When In3Ga5P8 [R3m] is calculated with PBE0-1/3+SOC, the theoretical direct band gap is 2.841 eV.

We ran GW (G₀W₀@r2SCAN) on MgZrN2 [R-3m] and found that its theoretical direct band gap is 3.012 eV.